Mo (Im-3m), free-standing 1.64 nm diameter [111] nanowire, 37 atoms per repeat
functional: DFT (r2SCAN)
broken-bond fraction of the ideal bulk-truncated structure (bulk bonds ≤ 3.28 Å): 16 %
proportion of under-coordinated atoms in the unrelaxed, as-cut geometry: 49 %

TaN (P-6m2, No. 187), WC-type structure, in shear on (0001) along [1-100], other stresses relaxed
functional: DFT (r2SCAN)
ΔV/V0 at shear strain γ = 1.4%: 0.0 %
ΔV/V0 at shear strain γ = 3.5%: 0.1 %
ΔV/V0 at shear strain γ = 7%: 0.4 %
ΔV/V0 at shear strain γ = 10.5%: 0.9 %
ΔV/V0 at shear strain γ = 14%: 1.6 %
ΔV/V0 at shear strain γ = 15.9%: 2.1 %

gas-phase reaction AlMe2(OiPr) + NH3 → AlMe2(NH2) + iPrOH
functional: ωB97M(2)//PBE0-D3(BJ)
remark: not checked against measurements; the saddle lies below the separated products; the reactants first form a complex; the barrier from the reactants' complex may be much higher
one-step activation enthalpy at 298 K relative to the separated reactants: -23.1 kJ mol⁻¹

gas-phase reaction Al(CH3CH(CH3)O)(C2H5)2 → Al(C2H5)2(CH3) + CH3CHO
functional: CCSD(T)//PBE0-D3(BJ)
remark: the same calculation in ωB97M-V missed its lab check on main-group barriers; the saddle lies below the separated products
activation enthalpy of an individual reaction step at 298 K: 163.7 kJ mol⁻¹

wz-GaN:Ca,Hf with 25% Ca and 25% Hf as percentages of all cation sites, stress-free, one quasi-random Ga24Ca12Hf12N48 cell
functional: DFT (LDA)
remark: not checked against measurements
cell length a: 3.418 Å
unit-cell parameter c: 5.225 Å

dangling bond on an N atom bonded to two Si, near the Si₄O₅N₂–Si(001) interface, 4.5 Å into the amorphous Si4O5N2 from interface 2
functional: hybrid DFT (HSE06)
remark: one site in one model
M_tot (spin) for charge state -1: 0.00 μ_B
nearest-neighbour distance of the N atom (N–Si), q = -1: 1.626 Å
IAO partial charge on N (charge state -1): -1.20 e

gas-phase reaction SnH3Me → SnH2Me + H
functional: a collision-limit estimate on CCSD(T)//PBE0-D3(BJ)
remark: not checked against measurements
log10 of an upper bound on the high-pressure rate constant in s⁻¹ at 200 °C: -18.3
log10 of an upper bound on the high-pressure rate constant in s⁻¹ at 300 °C: -12.1
log10 of an upper bound on the high-pressure rate constant in s⁻¹ at 400 °C: -7.7

gaseous SOI2, name: diiodooxosulfur
functional: binary-encounter-Bethe (BEB) theory on Hartree-Fock orbitals with an ωB97M-V threshold
remark: not checked against measurements
total electron-impact ionization cross section at the peak: 14.1 Å²
electron energy at the peak of the ionisation cross section: 62 eV